Computed values

harmonic transition-state theory on r2SCAN+rVV10//rev-vdW-DF2 gives the surface reaction SiH2Cl2_ads → SiH2Cl_ads + Cl_ads on single-crystal Cu(111) (remark: the same calculation in rev-vdW-DF2 missed its lab check on barriers) a log10 of the forward rate constant in s⁻¹ (200 °C) of 8.4, a log10 of the forward rate constant in s⁻¹ (300 °C) of 9.1, a log10 of the forward rate constant in s⁻¹ (400 °C) of 9.7, a log10 of the backward rate constant in s⁻¹ (300 °C, per site at unit coverages) of 4.0 and a log10 of the reaction probability per collision from the gas (300 °C) of -0.2.

harmonic transition-state theory on rev-vdW-DF2 gives MoI* + H* -> Mo* + HI* on molybdenum(111) (remark: this method missed its lab check on barriers) a log10 of the forward rate constant in s⁻¹ (200 °C, per site at unit coverages) of -12.4, a log10 of the forward rate constant in s⁻¹ (300 °C, per site at unit coverages) of -7.9, a log10 of the forward rate constant in s⁻¹ (400 °C, per site at unit coverages) of -4.8 and a log10 of the backward rate constant in s⁻¹ (300 °C, per site at unit coverages) of 12.0.

harmonic transition-state theory on optB88-vdW//rev-vdW-DF2 predicts that the dissociation step cyclo[C(CH2CH3)(SiI2)CHCHCHCH]_ads → CpEt_ads + SiI2_ads on the NiSi2(111) slab terminated by Si (remark: the same calculation in rev-vdW-DF2 missed its lab check on barriers; a reactant or product has no intact minimum) has a log10 of the forward rate constant in s⁻¹ (200 °C) of 5.9, a log10 of the forward rate constant in s⁻¹ (300 °C) of 7.4 and a log10 of the forward rate constant in s⁻¹ (400 °C) of 8.5.

harmonic transition-state theory on rev-vdW-DF2 gives the reaction Ti(CH3CH(CH3)O)4* → Ti(CH3CH(CH3)O)3* + CH3CH(CH3)O* on N/Ti-terminated TiN(100) (remark: this method missed its lab check on barriers) a log10 of the forward rate constant in s⁻¹ (200 °C) of -2.9, a log10 of the forward rate constant in s⁻¹ (300 °C) of 0.0, a log10 of the forward rate constant in s⁻¹ (400 °C) of 2.0, a log10 of the backward rate constant in s⁻¹ (300 °C, per site at unit coverages) of 7.9 and a log10 of the reaction probability per collision from the gas (300 °C) of 0.0.

harmonic transition-state theory on RPBE//rev-vdW-DF2 predicts that the reaction SiH2I2* → SiH2I* + I* on Si-terminated tetragonal MoSi2(112) precovered with 16.9 Si per nm² (1.24 nm² cell) (remark: the surface itself rearranges; the layer rearranges into a lower form than its reference; the layer has a lower arrangement that the search missed; counts from the reactant's rearranged layer; the reactant is unbound in this method, so this means little) has a log10 of the forward rate constant in s⁻¹ (200 °C) of 8.7, a log10 of the forward rate constant in s⁻¹ (300 °C) of 9.4 and a log10 of the forward rate constant in s⁻¹ (400 °C) of 9.8.

harmonic transition-state theory on optB88-vdW//rev-vdW-DF2 gives MoO2(NH)Cl(ad) → MoO2(NH)(ad) + Cl(ad) on β-Mo2N(001) (Mo/N-terminated) (remark: the same calculation in rev-vdW-DF2 missed its lab check on barriers; the program warned about an electronic state) a log10 of the forward rate constant in s⁻¹ (200 °C) of 10.9, a log10 of the forward rate constant in s⁻¹ (300 °C) of 11.3, a log10 of the forward rate constant in s⁻¹ (400 °C) of 11.6 and a log10 of the backward rate constant in s⁻¹ (300 °C, per site at unit coverages) of 11.5.

harmonic transition-state theory on optB88-vdW//rev-vdW-DF2 predicts that cleavage of chlorine from surface-bound CH3Cl, with CH3 and Cl both staying adsorbed, on RuAl(100) terminated by aluminum (remark: the same calculation in rev-vdW-DF2 missed its lab check on barriers) has a log10 of the forward rate constant in s⁻¹ (200 °C) of 11.0, a log10 of the forward rate constant in s⁻¹ (300 °C) of 11.4, a log10 of the forward rate constant in s⁻¹ (400 °C) of 11.7, a log10 of the backward rate constant in s⁻¹ (300 °C, per site at unit coverages) of -10.2 and a log10 of the reaction probability per collision from the gas (300 °C) of -0.3.

harmonic transition-state theory on RPBE//rev-vdW-DF2 predicts that the surface reaction CH3NH2_ads → CH3NH_ads + H_ads on single-crystal Ru(10-11) has a log10 of the forward rate constant in s⁻¹ (200 °C) of 2.9, a log10 of the forward rate constant in s⁻¹ (300 °C) of 4.5, a log10 of the forward rate constant in s⁻¹ (400 °C) of 5.7, a log10 of the backward rate constant in s⁻¹ (300 °C, per site at unit coverages) of 1.9 and a log10 of the reaction probability per collision from the gas (300 °C) of -6.1.

harmonic transition-state theory on r2SCAN+rVV10//rev-vdW-DF2 gives the reaction PCH3* → CH3* + P* on Al-terminated θ-CuAl2(001) (remark: the same calculation in rev-vdW-DF2 missed its lab check on barriers) a log10 of the forward rate constant in s⁻¹ (200 °C) of 0.2, a log10 of the forward rate constant in s⁻¹ (300 °C) of 2.5, a log10 of the forward rate constant in s⁻¹ (400 °C) of 4.0 and a log10 of the backward rate constant in s⁻¹ (300 °C, per site at unit coverages) of -1.6.

harmonic transition-state theory on r2SCAN+rVV10//rev-vdW-DF2 gives the reaction SiICH2CHCH2* → CH2CHCH2* + SiI* on Si-terminated IrSi(011) (axes b < a < c) (remark: the same calculation in rev-vdW-DF2 missed its lab check on barriers) a log10 of the forward rate constant in s⁻¹ (200 °C) of 0.3, a log10 of the forward rate constant in s⁻¹ (300 °C) of 2.6 and a log10 of the forward rate constant in s⁻¹ (400 °C) of 4.3.

harmonic transition-state theory on RPBE//rev-vdW-DF2 predicts that the surface reaction SiHCl2_ads → SiCl2_ads + H_ads on single-crystal W(110) (remark: further bonds break past the saddle) has a log10 of the forward rate constant in s⁻¹ (200 °C) of 12.7, a log10 of the forward rate constant in s⁻¹ (300 °C) of 12.8, a log10 of the forward rate constant in s⁻¹ (400 °C) of 13.0 and a log10 of the backward rate constant in s⁻¹ (300 °C, per site at unit coverages) of 12.7.

harmonic transition-state theory on RPBE//rev-vdW-DF2 predicts that the reaction cyclo[C(CHC)CCHCHCH]* + O* → cyclo[C(CHC)CCCHCH]* + OH* on Ir(111) has a log10 of the forward rate constant in s⁻¹ (200 °C, per site at unit coverages) of 0.3, a log10 of the forward rate constant in s⁻¹ (300 °C, per site at unit coverages) of 2.7, a log10 of the forward rate constant in s⁻¹ (400 °C, per site at unit coverages) of 4.4 and a log10 of the backward rate constant in s⁻¹ (300 °C, per site at unit coverages) of 3.8.

harmonic transition-state theory on optB88-vdW//rev-vdW-DF2 predicts that cleavage of bromine from surface-bound WBr3, with WBr2 and Br both staying adsorbed, on tetragonal WSi2(112) terminated by silicon (remark: the same calculation in rev-vdW-DF2 missed its lab check on barriers) has a log10 of the forward rate constant in s⁻¹ (200 °C) of 10.4, a log10 of the forward rate constant in s⁻¹ (300 °C) of 10.8, a log10 of the forward rate constant in s⁻¹ (400 °C) of 11.0 and a log10 of the backward rate constant in s⁻¹ (300 °C, per site at unit coverages) of 8.1.

harmonic transition-state theory on optB88-vdW//rev-vdW-DF2 predicts that the splitting of adsorbed Al(CH3CH(CH3)O)(CH3) into surface-bound Al(CH3CH(CH3)O) and CH3 fragments on the aluminum-terminated (110) face of Al3Ti (remark: the same calculation in rev-vdW-DF2 missed its lab check on barriers) has a log10 of the forward rate constant in s⁻¹ (200 °C) of 3.0, a log10 of the forward rate constant in s⁻¹ (300 °C) of 4.7, a log10 of the forward rate constant in s⁻¹ (400 °C) of 5.9 and a log10 of the backward rate constant in s⁻¹ (300 °C, per site at unit coverages) of 12.2.

harmonic transition-state theory on optB88-vdW//rev-vdW-DF2 predicts that the dissociation of adsorbed CH3CH2CH2C into adsorbed CH3CH2CHC and H on the Al/Sc-terminated Al3Sc(111) surface (remark: the same calculation in rev-vdW-DF2 missed its lab check on barriers) has a log10 of the forward rate constant in s⁻¹ (200 °C) of 8.8, a log10 of the forward rate constant in s⁻¹ (300 °C) of 9.6, a log10 of the forward rate constant in s⁻¹ (400 °C) of 10.2 and a log10 of the backward rate constant in s⁻¹ (300 °C, per site at unit coverages) of 5.7.

harmonic transition-state theory on RPBE//rev-vdW-DF2 gives splitting of chemisorbed CH2CH into adsorbed C2H2 and a hydrogen adatom on Si-terminated C54-type TiSi2(111) a log10 of the forward rate constant in s⁻¹ (200 °C) of 6.4, a log10 of the forward rate constant in s⁻¹ (300 °C) of 7.6, a log10 of the forward rate constant in s⁻¹ (400 °C) of 8.4 and a log10 of the backward rate constant in s⁻¹ (300 °C, per site at unit coverages) of 7.3.